Calculated properties

Boltzmann equation in PET-MAD, on a structure that the potential relaxed and DFT didn't predicts that Cs2NbO6Sb (#11) (temperature: 300) has a direction-averaged lattice thermal conductivity at 300 K from the phonon BTE with a machine-learning interatomic potential of 1.10 W/(m·K), a lattice thermal conductivity along the most conductive direction at 300 K from the Boltzmann transport equation with a machine-learned potential of 2.02 W/(m·K), a κL along the lowest-κ direction at 300 K (MLIP, BTE) of 0.53 W/(m·K), a κL anisotropy (max/min) at 300 K from the phonon BTE with an ML potential of 3.79, a MLIP-BTE average κ_lat at 300 K with no isotope scattering of 1.11 W/(m·K) and a mean relative phonon linewidth at 300 K (BTE, machine-learning potential) of 3.7 %.
DFT-PBEsol gives AuH2Ra (#140) a ρph(300 K) along the most conductive axis of 29.80 μΩ cm, a resistivity anisotropy ρ_max/ρ_min of 1.69, a phonon-limited electrical resistivity at 77 K from the Ziman formula of 7.12 μΩ cm, a phonon-limited TCR at 300 K of 0.408 % per K, a Drude scattering time τ at 300 K of 7.4 fs and a plasma frequency (PBEsol) of 4.38 eV.
PBEsol, harmonic predicts that Mo5Re3 (P-4m2) has a minimum PBEsol ω_opt at Γ (< 0 if imaginary) of 96 cm-1, a highest Γ-point phonon frequency without LO-TO splitting (PBEsol) of 274 cm-1, a lowest phonon frequency at cell-doubling q-points (PBEsol, negative if imaginary) of 73 cm-1, a GGA-PBEsol frequency of the leading phonon instability (negative, 0 if absent) of 0 cm-1, an ω_max (PBEsol phonons) of 283 cm-1 and an average phonon frequency (PBEsol) of 160 cm-1.
DFT-HSE06 predicts that Sn6SiO8 (F-43m) has a calculated band gap of 2.08 eV.
DFT-PBE predicts that InTiZr2 (#123) has a crystal density of 6.82 g/cc, a decomposition energy (negative if stable) of 22 meV/atom, an atomisation energy per atom of 5.19 eV per atom and a N(EF) of 0.89 per eV per atom.
r2SCAN+rVV10 gives CaInMgP2 (#166) a V/N of 23.0 Å3/atom.
DFT-r2SCAN predicts that Ca2O4Pt (#65) has a crystal density of 5.58 g/cc, a decomposition energy (negative if stable) of 6 meV/atom and an atomisation energy per atom of 5.24 eV per atom.
r2SCAN+rVV10 gives AgAu2RbSe2 (#12) (element: Rb) a minimum r2SCAN+vdW frequency of the Γ-point optical and cell-doubling zone-boundary phonons of 23 cm-1.
r2SCAN, for the best-conducting or the mean polarisation gives AlHgLi2 (#123) a lowest plasmon energy for the most conductive or the average polarisation of 10.69 eV.
vdW-DF-cx gives LaN (P4/nmm) a magnetization M of 0.00 μ_B/atom.
DFT-r2SCAN predicts that CuMn7Si13 (#9) has a V/N of 12.0 Å3/atom.
DFT-r2SCAN predicts that Ba2Br4ClCs (#140) has an electronic part of the relative permittivity (εel) of 3.13.
a learned potential, at 300 K with vibrations, on a structure that the potential relaxed and DFT didn't predicts that HRh3Zr5 (#193) has a mean atomic volume at T = 300 K from a machine-learned force field with lattice vibrations of 17.07 Å3/atom.
DFT-r2SCAN predicts that Ba2O3Zn (#63) has a ΔEf of -2.40 eV per atom.
DFT-r2SCAN gives MgY2Zn2 (#139) a hyperbolic bandwidth of 0.00 eV, a color coordinate L* of 84 and a minimum plasma frequency over polarization directions of 3.11 eV.
DFT-r2SCAN predicts that H2MgRh2 (#139) has a magnetization M of 0.00 μ_B/atom.
DFT-r2SCAN predicts that I2S2 (#41) has a maximum piezoelectric coupling k² of a plate's thickness-extension mode of 51.7 % and an e33,max of 1.63 C/m².
DFT-r2SCAN predicts that Li2Pd2Sn (#166) has a V/N of 15.6 Å3/atom.
r2SCAN+rVV10 predicts that Be3F10K2Li2 (#18) has a ΔEf of -3.34 eV per atom.
DFT-r2SCAN predicts that La3Ru (#62) has a magnetization M of 0.00 μ_B/atom.
the Bethe-Salpeter equation (on r2SCAN's bands, from G0W0's gap) predicts that SrCaNF (F-43m) (gap: G0W0) has a calculated energy of the lowest optically active exciton (with Eg from G0W0) of 2.76 eV.
DFT-r2SCAN gives LuIn2Al (P4/mmm) a V/N of 21.8 Å3/atom.
DFT-r2SCAN predicts that LiS2Y (#164) has a ΔEf of -2.06 eV per atom.
DFT-HSE06 gives LiSbSe2 (Fdd2) a calculated minimum direct band gap of 0.90 eV, a crystal density of 5.03 g/cc and a decomposition energy (negative if stable) of 2 meV/atom.